Calculated properties

When the Σ73 (981)[-111] symmetric tilt grain boundary in bcc W is calculated with r²SCAN (remark: not checked against measurements), the separation work with plain, relaxed crystal surfaces as the final state is 5.37 J/m2 and the ideal work of cleavage of the bulk crystal on the GB planes is 7.31 J/m2. When a shorted capacitor of tetragonal (P4mm) BaTiO3 (001) between Ir-ended IrAl(001) electrodes (17 cation planes thick, ending in TiO2, CsCl-type IrAl strained to fit the film, abrupt single-domain model, planes counted from the interface that the polarization points away from) is calculated with r2SCAN+rVV10 (remark: not checked against measurements; the electrode is strained by up to 6.2%), the out-of-plane polar displacement of cations relative to anions in cation layer 13 is 0.11 Å, the out-of-plane polar displacement of cations relative to anions in cation layer 14 is 0.08 Å, the out-of-plane polar displacement of cations relative to anions in cation layer 15 is 0.09 Å, the out-of-plane polar displacement of cations relative to anions in cation layer 16 is 0.06 Å and the out-of-plane polar displacement of cations relative to anions in cation layer 17 is 0.12 Å. We ran LAK on r2SCAN geometries on an In atom (neighbours O at 2.06, 2.07, 2.17, 2.21 and 2.49 Å; nearest metal Zn at 3.09 Å; 2.6 Å from the defect) at an O vacancy (charge +1; the missing O was bonded to 2 In, 1 Ga and 1 Zn; nearest metals Ga at 1.5 Å, Zn at 2.0 Å, In at 2.1 Å, In at 2.6 Å and Zn at 3.3 Å) in a-InGaZnO4 (cooling rate 3 K/ps) (remark: not checked against measurements; a learned potential made the glass; the isotropic part lacks core polarization; this form is never the stable one in HSE06) and found that its isotropic ¹¹⁵In HFCC is 35.9 MHz, its ¹¹⁵In hyperfine coupling tensor principal component (smallest in magnitude) is 32.3 MHz, its intermediate-magnitude principal value of the ¹¹⁵In hyperfine tensor is 34.0 MHz and its ¹¹⁵In hyperfine coupling tensor principal component (largest in magnitude) is 41.5 MHz. We ran r2SCAN+rVV10 on the reaction NiCp2 → Ni(C5H5)* + C5H5* (NiCp2 = bis(cyclopentadienyl)nickel) on Ru (0001), bare (1.01 nm² surface unit cell) (remark: this method missed its lab check on barriers; a higher saddle may lie on the way; crowded by its periodic images; the adsorbed molecule has a nearly broken bond) and found that its transition-state energy relative to the adsorbed state is 0.43 eV. When wz-Al0.67Sc0.33N with a cation-site Ga concentration of 16.7% ((0001) thin film under 0% biaxial strain, one quasirandom Al24Sc16Ga8N48 supercell) is calculated with r2SCAN+rVV10 (remark: this method missed its lab check), the in-plane optical dielectric constant (perpendicular to c) is 5.16 and the εzz^∞ (z ∥ c) is 5.39. When the transition state of the gas-phase abstraction Ni(EtCp)2 + H → Ni(cyclo[C(CHCH3)CHCHCHCH])(EtCp) + H2 (reaction path with spin multiplicity 2) is calculated with ωB97X-D3(BJ), the C-H distance (breaking bond) is 1.51 Å, the MBO(C–H) for the breaking bond is 0.34, the forming H–H bond length is 1.33 Å and the MBO of the forming H–H bond is 0.23. We ran r²SCAN on Rh on Hf's site in monoclinic HfO2 in P21/c (net spin 1 μB at charge 0 and 0 μB at charge -1) (remark: the host also self-traps holes; such barriers missed their lab check, and real ones can be far lower) and found that its Marcus barrier height for hole trapping at the defect with charge -1 is 0.10 eV. When an In atom (bonded to 6 O; 3.24 Å from the defect) at interstitial H (charge -1; as H on metal; nearest metals Zn at 1.6 Å, Zn at 1.8 Å, In at 2.6 Å, In at 2.8 Å and Zn at 3.2 Å) in amorphous indium zinc oxide with an atomic In:Zn ratio of 1:1 is calculated with LAK on r2SCAN geometries (remark: such values missed their lab check, which had only other elements; a learned potential made the glass; usually not the lowest form at this charge; includes a lasting rearrangement of the glass), the C_Q (e²qQ/h) of ¹¹⁵In is 255 MHz. We ran r²SCAN on Mg_{Si} in alpha-quartz SiO2 (μ_tot(q = 0) = 0 μB, μ_tot(q = -1) = 1 μB) (remark: it has rearranged away from the named sites; the spin is unsure) and found that its ΔQ in the one-dimensional configuration coordinate diagram (0/-1) is 13.54 amu^½ Å and its largest single-atom relaxation between charge states 0 and -1 is 1.49 Å. We ran GGA-PBEsol on rutile TiO2 with 2 Al for Ti and 1 O vacancy in 8 formula units (lowest arrangement found, (101) film clamped to the lattice of SnO2, space group P1, the ideal rutile cell's axes, single domain at 0 K and fixed strain) (remark: the same calculation in r2SCAN+rVV10 missed its lab check; the cell is polar, so this may be a frozen ferroelectric's response; undoped rutile TiO2 comes out much too soft) and found that its minimum eigenvalue of the total (electronic + ionic) dielectric tensor is 16.5, its principal static dielectric constant ε2 (ε1 ≤ ε2 ≤ ε3) is 49.1 and its largest principal static dielectric constant is 107. We ran r²SCAN on a free-standing 3.05 nm thick (110) film of NiSi2 in Fm-3m (16 atomic layers, 300 K, current along [1-10], by projection on atomic spheres) and found that its proportion of the total ballistic conductance G_bal on the Ni and Si atoms of plane 1 from the top is 7.2 %, its proportion of the total ballistic conductance G_bal on the Ni and Si atoms of plane 2 from the top is 5.1 %, its proportion of the total ballistic conductance G_bal on the Ni and Si atoms of plane 3 from the top is 4.8 %, its proportion of the total ballistic conductance G_bal on the Ni and Si atoms of plane 4 from the top is 5.6 %, its proportion of the total ballistic conductance G_bal on the Ni and Si atoms of plane 5 from the top is 6.8 % and its proportion of the total ballistic conductance G_bal on the Ni and Si atoms of plane 6 from the top is 6.9 %. When gaseous Nb(OEt)2⁻ (triplet, anion of: diethoxoniobium) is calculated with ωB97X-D3(BJ), the Hirshfeld partial charge on niobium is -0.22 e, the Hirshfeld charge on each ethoxo ligand is -0.39 e, the Nb Hirshfeld spin population is 2.02 and the Hirshfeld spin population on each ethoxo ligand is -0.01. When gaseous PtO (10 Pa diluted in 100 Pa N2) is calculated with unimolecular rate theory on ωB97M-V//PBE0-D3(BJ) (remark: this method missed its lab check on main-group rates; spin-orbit coupling is treated only roughly; a ground state's spin is unsure), the lg(k_upper / s⁻¹) at 100 °C, one-step unimolecular decomposition, sum over channels is -38.0, the lg(k_upper / s⁻¹) at 200 °C, one-step unimolecular decomposition, sum over channels is -28.6, the lg(k_upper / s⁻¹) at 300 °C, one-step unimolecular decomposition, sum over channels is -22.4 and the lg(k_upper / s⁻¹) at 400 °C, one-step unimolecular decomposition, sum over channels is -18.1. When wz-GaN with a cation-site Lu concentration of 33.3% ((0001) film, -2% biaxial strain, one Ga32Lu16N48 SQS, single-domain) is calculated with DFT-LDA (remark: not checked against measurements), the piezoelectric coefficient e33 is 1.16 C m⁻², the piezoelectric coefficient e31 is -0.60 C m⁻², the piezoelectric coefficient e15 is -0.43 C m⁻² and the thin-film piezoelectric stress constant e31,f (clamped) is -1.18 C m⁻². When diffusion of the pair of substitutional Al and a vacancy on Ti sites in bulk rock-salt TiN is calculated with r²SCAN (remark: not checked against measurements), the migration energy is 3.81 eV. We ran HSE06 on r2SCAN geometries on a Ga atom (bonded to 4 O; 3.72 Å from the defect) at an O vacancy holding one H (charge +1; as H on metal; the missing O was bonded to 2 In, 1 Ga and 1 Zn; nearest metals In at 2.1 Å, In at 2.3 Å, Ga at 2.3 Å, Zn at 3.0 Å and Zn at 3.4 Å) in amorphous In-Ga-Zn oxide (In:Ga:Zn = 2:1:3) (remark: such values missed their lab check; a learned potential made the glass) and found that its ⁷¹Ga quadrupolar coupling constant C_Q is -20.2 MHz. We ran r2SCAN+rVV10 on Y-doped polar orthorhombic Hf0.5Zr0.5O2 (Pca2₁) with Y on 6.25% of cation sites and charge-compensating vacancies on 1.56% of O sites (biaxially strained (-1%) (001) film, single Hf15Zr15Y2O63 SQS, coherent polarization reversal, O-crossing path through Pbcm (cation planes traversed)) and found that its V‡ per cation site is 32.89 Å3 and its theoretical energy band gap (at the transition state) is 3.85 eV. When the second transition state in the aqueous cleavage of the Ga-As bond of Ga(OH)2(H2O)-AsH2 (a cluster model of GaAs) by H3PO4 (6 further explicit waters, etchant at 1 mol/L, a path on which the metal first binds the new group; at this point: H transfer) is calculated with ωB97M-V/SMD//B3LYP-D4, the Ga–As(leaving group) Wiberg bond index is 0.84, the IAO net charge q(Ga) of the central atom is 1.11 e and the intrinsic atomic orbital (IAO) charge of the departing arsenic is 0.16 e. We ran PBEsol on HSE06 geometries on Fe on Ga's site next to interstitial H in β-Ga2O3 in C2/m (charge +1, spin 5/2, on the Ga site with 6 O at a mean 2.00 Å, about Cs symmetry) and found that its N↑ − N↓ summed over all Fe atoms is 4.04 electrons, its N↑ − N↓ summed over all Ga atoms is 0.06 electrons, its N↑ − N↓ summed over all H atoms is 0.00 electrons and its N↑ − N↓ summed over all O atoms is 0.90 electrons. We ran r2SCAN+rVV10 on rescaled rev-vdW-DF2 geometries on a single titanium solute atom on a substitutional site 2.3 Å below the (111) surface of platinum (remark: the same calculation in rev-vdW-DF2 missed its lab check on pure metals) and found that its energy to replace one platinum atom with titanium using the elemental solids as reservoirs is -4.54 eV and its E_segr from a like site at 4.6 Å depth to this site (negative if exothermic) is -0.24 eV. We ran transition-state theory on optB88-vdW//r2SCAN+rVV10 on the reaction MoOCl4 → MoOCl3* + Cl* on Ta (110), bare (A = 1.23 nm², P = 10 Pa) (remark: r2SCAN+rVV10 missed its lab check on sticking probabilities; a lower, reacted state exists; an upper limit; no saddle was found) and found that its log10 of the reactive sticking coefficient at 250 °C is 0.0. When the SiH2Cl2/β-Si3N4(0001) adsorption system, bare surface (molecular adsorbate, areal density 0.67 nm⁻²) is calculated with r2SCAN+rVV10 (remark: not checked against measurements; partly dissociated, with a bond stretched by over 18%; the surface is metastable, as it has a lower form; at best metastable, as a reacted form is lower in r2SCAN+rVV10), the E_ads (negative for stable adsorption) is -3.48 eV. We ran rev-vdW-DF2 on Pt(CH3)* on Si-terminated PtSi(011) (setting with b < a < c) and found that its sum of net atomic Bader charges over the adsorbate is -0.78 e, its ΔWF on adsorption, 1.58 nm² per adsorbate is -0.04 eV and its highest harmonic wavenumber of the adsorbate is 3028 cm⁻¹. We ran LAK on Ca5 Pt2 in No. 15 (structure optimized with r2SCAN, axes chosen so that a > c > b) and found that its average carrier speed at the Fermi level is 4.07 ×10⁵ m/s.